DFT results

Crystal; Space group; System; Functional; Remark; Migration barrier for diffusion within the (010) plane (without zero-point energy) [eV]; Migration barrier for diffusion within the (010) plane (with zero-point energy from r2SCAN) [eV]
TiSi2; Fddd, #70; Ar_{i} migration, at rest Ar takes a site of Si and pushes that atom out, with a the shortest axis and c the longest; PBEsol on rescaled r2SCAN geometries; "not checked against measurements; the small cell strains the interstitial, raising its energy; the small cell strains the saddle, raising its energy; an unconverged hop may be higher; a lower path may have been missed; by separate channels that join only at a higher energy"; 0.85; 0.85